Simulation summary

When F at the Σ3 (111)[1-10] STGB in bcc W (interstitial, 5.75 solute atoms/nm²) is calculated with r2SCAN meta-GGA (remark: the solute changed the boundary's structure), the shortest F-W contact is 2.07 angstrom, the Bader charge on the fluorine solute is -0.80 e and the extra boundary-normal displacement of the grains compared with the clean boundary (positive = expansion) is 0.27 angstrom.